Sc4NCl6 (Pbam), r2SCAN structure, axes c < a < b by LAK + Boltzmann transport with a constant mean free path (remark: not checked against measurements) => transverse orbital magnetoresistance Δρ/ρ (averaged over three axes, with field times mean free path at 100 T nm) 1.0 %, transverse orbital magnetoresistance Δρ/ρ (averaged over three axes, with field times mean free path at 1000 T nm) 39 %, longitudinal orbital magnetoresistance Δρ/ρ (averaged over three axes, with field times mean free path at 100 T nm) 1.2 %, longitudinal orbital magnetoresistance Δρ/ρ (averaged over three axes, with field times mean free path at 1000 T nm) 50 %